- monoclinic HfO2 (space group P21/c), Sn on Hf's site, in the growth that favours it most: r2SCAN with HSE06 band edges (remark: further charges may be stable) defect formation enthalpy with the Fermi energy at midgap 0.54 eV
- TlCrSn$_2$Cl$_8$ (space group No. 2): r2SCAN + spin-orbit coupling local orbital moment on Cr with [−0.69 1 −0.75] as the spin quantisation axis -0.016 Bohr magnetons, local orbital moment on Cr with [0.11 0.90 1] as the spin quantisation axis -0.015 Bohr magnetons
- Zn2In2S5 (space group P63mc), holes: r2SCAN + spin-orbit coupling (remark: The undoped crystal's own electrons and holes change the coefficient by 10 μV/K or more up to 10¹⁹ per cm³ at 600 K and up to 10¹⁹ at 900 K, and the second set's often at heavier doping and lower temperature too. Those values, of which some even have their sign reversed, hang on the gap, and on giving electrons and holes the same relaxation time. r2SCAN usually makes a gap too narrow. HSE06 gives these bands a gap of 0.85 eV) absolute Seebeck coefficient S(T = 600 K) at doping level N = 1e+18 cm⁻³ 31 μV K⁻¹
- Ba$_6$IrO$_2$ (space group No. 15): r2SCAN+rVV10 EFG V$_{zz}$ (Ir) 9.42 ×10²¹ V/m², electric field gradient asymmetry η at the iridium nucleus 0.64, Ir quadrupolar coupling constant C$_Q$ (absolute value) 186 MHz, position of the highest-frequency peak in the iridium NQR spectrum 99.1 MHz
- K$_6$Si$_2$O$_7$ (space group No. 14), Ba$_{K}$ defect, site 4e, (x, y, z) = (0.29, 0.53, 0.05), μ limit with the lowest defect E$_{form}$: r2SCAN with HSE06 band edges (remark: further charges may be stable) defect formation enthalpy with the Fermi energy at midgap -0.61 eV
- CsMnFeCl$_6$ (space group No. 149): r2SCAN + spin-orbit coupling μ$_{orb}$ of Mn (spins ∥ c) 0.004 Bohr magnetons, μ$_{orb}$ of Fe (spins ∥ c) 0.032 Bohr magnetons, μ$_{orb}$ of Cl (spins ∥ c) 0.002 Bohr magnetons, Mn orbital moment for magnetization along [110] 0.003 Bohr magnetons, Fe orbital moment for magnetization along [110] 0.034 Bohr magnetons, Cl orbital moment for magnetization along [110] 0.002 Bohr magnetons
- InAl3N4 (space group Cm): r2SCAN mean linear thermal expansivity at 1300 K 6.1 ppm/°C
- silicon ditelluride (space group No. 122): r2SCAN+rVV10 r.m.s. amplitude of thermal vibration of Si along the c-axis at T = 298 K 0.111 angstrom, u$_{rms}$,⊥c(Si, 298 K) 0.115 angstrom, r.m.s. amplitude of thermal vibration of Te along the c-axis at T = 298 K 0.137 angstrom, u$_{rms}$,⊥c(Te, 298 K) 0.122 angstrom
- SrYAuSe$_3$ (space group No. 12): r2SCAN+rVV10 EFG V$_{zz}$ (Au) 12.2 ×10²¹ V/m², electric field gradient asymmetry η at the gold nucleus 0.21, Au quadrupolar coupling constant C$_Q$ (absolute value) 161 MHz, position of the highest-frequency peak in the gold NQR spectrum 81.0 MHz
- La3NiAl2O9 (space group P321): r2SCAN+U Pugh's ratio B/G 2.23
- wadsleyite (magnesium orthosilicate), N$_{O}$ defect, Wyckoff position 8h (0, 0.01, 0.26), at the chemical potential limit most favourable to the defect: r2SCAN with HSE06 band edges ΔE$_f$(q = 0) with the Fermi energy at the VBM 2.57 eV, ΔE$_f$(q = -1) with the Fermi energy at the VBM 5.59 eV
- MoPt$_6$Al (space group No. 123): r2SCAN + spin-orbit coupling μ$_{orb}$ of Mo (spins ∥ c) 0.010 Bohr magnetons, Mo orbital moment for magnetization along [110] 0.018 Bohr magnetons
- CsHgF$_3$(100) [Pm$\bar{3}$m]/In$_2$O$_3$(100) [Ia$\bar{3}$]: r2SCAN+rVV10 separation work 1.49 J/m², interface dipole -0.95 eV
- V$_6$MnFe (space group No. 200): r2SCAN Curie temperature 258 K, spin-wave bandwidth 298 meV
- Be5Te3Se2 (space group I-4m2): r2SCAN (remark: signs depend on the cell's orientation) electronic EO coefficient r$_{51}$^el 0.55 pm/V, electronic EO coefficient r$_{13}$^el 0.54 pm/V
- moganite-type aluminum phosphate, at T = 600 K: r2SCAN 4ph percentage of the scattering rate of heat-carrying modes 11, percentage of lattice thermal conductivity from wave-like tunnelling 28